Computed values

Q: What does PBEsol give for monoclinic ordered Ge$_{0.4}$Si$_{0.6}$ in C2/c, No. 15?
A: The calculated band gap E$_{g}$ is 0.4 eV.

Task: estimate the evGW0@r2SCAN result for orthorhombic AlAs$_{3}$B$_{3}$N in Amm2, No. 38.
Answer: calculated band gap E$_{g}$ 0.8 eV

Task: estimate the PBEsol result for the orthorhombic AuBa$_{2}$Se(001) surface in Cmcm, No. 63 (11.8 Å film).
Answer: calculated band gap E$_{g}$ 0.0 eV

Task: estimate the HSE12s+SOC result for the tetragonal ordered W$_{0.5}$Mo$_{0.5}$GeSi(110) surface in P4/mmm, No. 123 (9.2 Å film).
Answer: calculated band gap E$_{g}$ 0.0 eV

Q: What does HSE06 give for tetragonal AgTiZr in I4mm, No. 107?
A: The calculated band gap E$_{g}$ is 0.0 eV.

Q: What does LDA give for the tetragonal CuPt$_{2}$Ti(110) surface in P4/mmm, No. 123 (6.8 Å film)?
A: The calculated band gap E$_{g}$ is 0.0 eV.

Q: What does PBEsol give for the orthorhombic Al$_{5}$Cu$_{2}$Ni$_{3}$(100) surface in Cmmm, No. 65 (8.1 Å film)?
A: The calculated band gap E$_{g}$ is 0.0 eV.

Q: What does rev-vdW-DF2 give for monoclinic O$_{4}$SSe$_{3}$Te$_{4}$ in Cm, No. 8 (remark: doubtful: it relaxed to a cell whose proportions differ from the given one's by over 8%)?
A: The calculated band gap E$_{g}$ is 1.1 eV.

Task: estimate the HISS result for the tetragonal Ir$_{8}$Rh(100) surface in I4/mmm, No. 139 (8.1 Å film).
Answer: calculated band gap E$_{g}$ 0.0 eV

Q: What does HSE06 give for the (100) surface of Hg2Zn3Se5 in Imm2 (4.1 Å film)?
A: The calculated band gap E$_{g}$ is 2.6 eV.

Task: estimate the HISS+SOC result for the tetragonal InLaO(100) surface in P4/nmm, No. 129 (8.1 Å film).
Answer: calculated band gap E$_{g}$ 0.0 eV

Task: estimate the HSE06 result for the orthorhombic CaLa$_{2}$Pd(100) surface in Pnma, No. 62 (11.1 Å film).
Answer: calculated band gap E$_{g}$ 0.0 eV